First-principles data

Calculations on strontium magnesium tungstate (Sr2MgWO6) (space group I4/m, no. 87) with PBE (remark: doubtful) yield a directionally averaged hole effective mass (harmonic mean) of 1.899 m₀. Calculations on Ge3Si3N8 (space group R3, no. 146) (+4.5% shear deformation between [0001] and [11-20]) with AM05 (remark: doubtful) yield a directionally averaged hole effective mass (harmonic mean) of 1.221 m₀.